{"compound": "NiPaU₂S₅", "space_group": "Cmc2₁", "method": "r2SCAN meta-GGA", "shortest Ni–S bond length [Å]": 2.21, "shortest Pa–S bond length [Å]": 2.67, "shortest U–S bond length [Å]": 2.78}
{"compound": "C10H8Br2Fe", "space_group": "P21", "method": "r2SCAN+rVV10", "shortest C–H bond length [Å]": 1.08, "C–C nearest-neighbor distance [Å]": 1.42, "shortest C–Br bond length [Å]": 1.88, "shortest Fe–C bond length [Å]": 2.02}